Calculated properties

Formula & Symmetry & Case & Method & Remark & Result \\
\hline
TiMo2S4Se2 & P-3m1 & - & HSE06 & doubtful: it includes the strain energy of another functional's geometry & ΔH_f -0.79 eV/atom \\
H6O2ICl & R3m & - & r2SCAN+D3(BJ) & - & highest Γ-point phonon frequency of the simulation cell 3023 1/cm; ΔH_mix relative to H3OI (R3m) and H3OCl (R3m) 6.649 meV atom⁻¹ \\
tin platinum sulfide (SnPtS4) & P-3m1 & - & PBEsol on HSE06 bands + spin-orbit coupling & doubtful & hole mobility μ_h at 300 K (averaged over directions) 14.89 cm2/V·s; μ_h (⊥ c, 300 K) 13.42 cm2/V·s; hole mobility parallel to c at T = 300 K 17.82 cm2/V·s \\
Ag5Cu & P4/mmm & - & PET-OMat-S (machine-learned potential) & - & B_0 92 GPa \\
Hg5SSeTe3 & R3m & - & r2SCAN+SOC & doubtful: the gap is so narrow that the bands may be crossed or inverted & calculated smallest direct gap 0.049 eV \\
ordered Mg0.75Cd0.25O & Pmmm & - & HSE06 & - & calculated band gap 3.45 eV \\
Ga2NAs & P-4m2 & +3% shear strain between [110] and [001] & HSE06 & - & calculated smallest direct gap 0.564 eV; strain energy E_s 3.633 meV atom⁻¹; τ_shear 2.354 GPa \\
PtZnAg2 intermetallic & P-6m2 & - & r²SCAN & - & ΔH_f -0.05 eV/atom \\
stannite-type Cu2ZnGeTe4 & - & uniaxial strain ε = +1.5% along [100] & WC & - & strain energy E_s 0.809 meV atom⁻¹; uniaxial tensile stress (negative in compression) 0.648 GPa \\
Y2PtAl intermetallic & Amm2 & - & PBEsol & - & ρ_calc 7.238 g/cm3; average nearest-neighbour interatomic distance 2.742 Å; lattice parameter a 3.883 Å; b 4.272 Å; unit-cell parameter c 11.06 Å; average Y-site bond length (7 nearest neighbors) 3.082 Å \\
La7Zn intermetallic & Fm-3m & - & HSE06 & doubtful & D(E) averaged from about 0.2 eV below to about 0.2 eV above E_F 0.970 states/eV per atom \\
magnesium zinc tin arsenide (MgZn3Sn4As8) & P1 & - & PET-OMat-S (machine-learned potential) & without LO-TO splitting & highest optical phonon frequency at Γ 289 1/cm \\